DFT results

According to GGA-PBEsol, a (100)-oriented zircon-type LuVO4 surface (10.5 Å film) has an E_surf of 0.60 J/m².